- a Si dangling bond (backed by three C) with added H near the interface of SiO2 on 4H-SiC(1-100), 0.4 Å into the 4H-SiC from interface 2: DFT-HSE06 (remark: one site in one model; the defect moves or rebonds away from this site; this method missed its lab check) isotropic C-13 hyperfine coupling of the atom with the most spin at charge state +1 103.8 MHz